Computed values

When alpha-AlHO₂ (010) (5.7 Å thick layer) is calculated with MACE-MPA-0 (machine-learned potential), the surface energy per unit area is 1.3 J/m^2. Experimentally, AlHO2 (boehmite, Cmcm) has a mean surface energy of 0.5 J/m² (surface enthalpy).

We ran DFT-r2SCAN on AlSiY (100) in Cmcm, no. 63 (8.0 Å thick layer) and found that its density of states within about 0.2 eV of the Fermi energy is 0.437 states/eV per atom.

We ran DFT-PBEsol on neutral interstitial C in gold in I4/mmm, no. 139 ((001) biaxial strain ε = +1.6%, 27-atom cell, relative to the pure elements) and found that its E_form is 4.4 eV.

We ran DFT (LDA) on aluminum orthotantalate (001) in P2/c, no. 13 (7.3 Å thick layer) and found that its IP is 6.9 eV.

When LaCo2Ge in R-3m is calculated with DFT-r2SCAN, the ΔHf is -0.3 eV atom⁻¹.

When a (110)-cut slab of AlCuIn (thickness of about 9 Å, with substitution of the outermost In by Ga) is calculated with PW91 (remark: doubtful), the density of states within about 0.2 eV of the Fermi energy is 0.499 states/eV per atom.

We ran PBEsol+D3 on a two-dimensional crystal of Bi₂Sb₂SeTe₅ in C2/m, no. 12 (3L) and found that its theoretical band gap is 0.3 eV.

When GaInO₆Sc₂ in R3, no. 146 is calculated with DFT-PBEsol, the average volume per atom is 11 Å3/atom.

We ran DFT-r2SCAN on a (112̄0)-cut slab of Cd₂Th (thickness t ≈ 8 Å) and found that its density of states within about 0.2 eV of the Fermi energy is 0.971 states/eV per atom.

We ran DFT-PBEsol on CuAu-ordered GaInSb₂ and found that its a-axis length is 4.459 Å, its c lattice constant is 6.346 Å, its density ρ is 5.634 g/cm^3, its average nearest-neighbour interatomic distance is 2.706 Å and its mean bond length at the Ga site for 4-fold coordination is 2.675 Å.

We ran DFT-r2SCAN on SrPbTi2O6 in Fm-3m (remark: doubtful) and found that its CBM effective mass is 0.65 m₀.

We ran DFT-PBE on AsB₃N₂ (100) in Imm2, no. 44 (7.1 Å thick layer) and found that its electron affinity is 4.2 eV.

When AlGaInS₆Sc in Cm, no. 8 is calculated with DFT-PBEsol, the mean bond length at the In site for 5-fold coordination is 2.563 Å and the mean bond length at the Sc site for 5-fold coordination is 2.557 Å.

When the (11-20) surface of α-NaAlO2 in R-3m (8.6 Å film) is calculated with optB86b-vdW, the electron affinity is 2.2 eV.

We ran DFT-r2SCAN on a neutral Ge vacancy (site 6 of 15) in Ge₁₅Sn in P3m1, no. 156 (48-atom supercell, Sn-rich conditions) and found that its E_form is 2.8 eV.

We ran DFT-r2SCAN on a neutral B vacancy in manganese diboride in P6/mmm, no. 191 (24-atom supercell, B-rich conditions) (remark: doubtful: it includes the strain energy of another functional's geometry) and found that its E_form is 0.8 eV.

We ran DFT-r2SCAN on a two-dimensional crystal of Al₃GaN₄ and found that its electron affinity is 2.2 eV.

When In₃Ni₂ (0001) in P3̄m1, no. 164 (21.1 Å thick layer) is calculated with WC, the density of states within about 0.2 eV of the Fermi energy is 0.331 states/eV per atom.

We ran WC on orthorhombic nickel monogermanide (100) (10.6 Å thick layer) and found that its vacuum work function is 4.7 eV.

We ran SevenNet-l3i5 (machine-learned potential) on a N substitutional on B in BLaRh₃ in Pm3̄m, no. 221 (site fraction 1/8) and found that its substitution energy E_sub is 1.3 eV.

When a neutral Ge vacancy (site 1 of 6) in GeSi in Cm, no. 8 (36-atom supercell, Ge-rich conditions) is calculated with LAK (remark: doubtful: it includes the strain energy of another functional's geometry), the E_form is 3.6 eV.

We ran SevenNet-l3i5 (machine-learned potential) on CdZn3SO3 in Pm and found that its bulk elastic modulus is 80 GPa.

When a Zr substitutional on Y in Al₂LaO₆Y in R32, no. 155 (site fraction 1/4) is calculated with PET-OMat-S (machine-learned potential), the substitution energy E_sub is 2.4 eV.

We ran DFT-HSE06 on HfO₈TiZr₂ in P1̄, no. 2 (remark: doubtful: it includes the strain energy of another functional's geometry) and found that its energy of mixing ΔE_mix (reference states: HfZrO₄ and TiZrO₄, both in space group P21/c) is 8.351 meV/atom.

When a F substitutional on O (site 2 of 4) in Ba₂Hf₃O₉Sr in Cmmm, no. 65 (5.56% F substitution) is calculated with DFT-PBEsol, the theoretical maximum bandgap in the neighbourhood of the Fermi energy is 3.648 eV and the theoretical HOMO-LUMO energy gap ΔEHL is 0.000 eV.

We ran r2SCAN+rVV10 on the (001) surface of Pd2Ga in Pnma (15.6 Å film) and found that its theoretical band gap is 0.0 eV.

We ran PET-OMAD-S (machine-learned potential) on As₃Ga₄InSb₂ (010) in Cm, no. 8 (8.4 Å thick layer) and found that its surface energy per unit area is 0.5 J/m^2.

When FeLiSTe in P3m1, no. 156 is calculated with DFT (LDA), the theoretical band gap is 0.0 eV.

When AsGaIn₂Sb₂ in Cm, no. 8 is calculated with DFT-PBEsol, the theoretical band gap is 0.0 eV.

When a neutral Hf-on-Zr antisite in hafnium zirconate in P2₁/m, no. 11 (supercell of 24 atoms) is calculated with DFT-PBEsol, the theoretical maximum bandgap in the neighbourhood of the Fermi energy is 4.282 eV and the theoretical HOMO-LUMO energy gap ΔEHL is 4.282 eV.

We ran PET-OMat-S (machine-learned potential) on a neutral As vacancy in Al₃As₂Sb in Cm, no. 8 (30-atom supercell, elemental reference states) and found that its E_form is 3.7 eV.

When a Cu substitutional on Co in Co₂NTa₄ in Fd3̄m, no. 227 (site fraction 1/8) is calculated with DFT-PBE, the a-axis length is 11.61 Å, the average distance from the impurity site to the 12 nearest atoms is 2.762 Å and the relative change in mean atomic volume is 0.270 %.